We ran rev-vdW-DF2 on a nanosheet of B2CTe (two layers, turned 180°, B over Te) and found that its a-axis lattice constant is 3.073 Å, its mean NN distance is 1.795 Å, its separation of the outermost nuclei along the surface normal is 9.257 Å and its interlayer separation d (center to center) is 6.185 Å. We ran PET-MAD-S 1.6 (machine-learned potential) on Li2TaNbN2Cl2 (P-6m2) (3 + 3 superlattice) and found that its mean atomic volume is 13.2 Å3/atom.